Formula	Symmetry	Case	Method	Result
Ca6Bi2S9	No. 63	neutral missing sulfur atom	r2SCAN+rVV10	net moment change per monovacancy (ΔM_vac) 0.00 μB
Nb6O	No. 136	-	r²SCAN	formation energy from the elements -0.6 eV atom⁻¹
Cs2Sb2TeS3	P-1	Sn on Sb's site	the study of a defect (r2SCAN+rVV10, against HSE06's band edges, with one trapped carrier's self-interaction removed)	dopant E_form (mid-gap Fermi level) 0.41 eV
Fe3Co4Si	No. 229	-	r²SCAN	crystal density 7.96 g cm⁻³; E_hull (compound itself excluded from the hull) 23 meV per atom; cohesive energy per atom 4.99 eV atom⁻¹; density of states at the Fermi energy 0.29 per eV per atom
Na2MgGeO4	No. 7	-	r²SCAN	crystal density 3.22 g cm⁻³; E_hull (compound itself excluded from the hull) -6 meV per atom; cohesive energy per atom 4.60 eV atom⁻¹
Li9N2Br3	No. 167	-	r²SCAN	crystal density 2.33 g cm⁻³; cohesive energy per atom 2.84 eV atom⁻¹
Mg3V2O8	P21/c	(110) surface	the study of adsorption in HSE06+D4 (starting from r2SCAN's structures)	E_ads of OH (HSE06+D4) 2.16 eV
FeAlGe	No. 107	-	r²SCAN	bulk modulus 134 GPa